First-principles data

formula	case	functional	remark	segregation energy from a substitutional site in bulk Cu (negative if bound) (most stable site) [eV]
Zr at the fcc Cu Σ5 (210)[001] symmetric tilt GB	area per solute atom of 0.86 nm²	PBEsol	the same calculation in r2SCAN missed its lab check	-1.08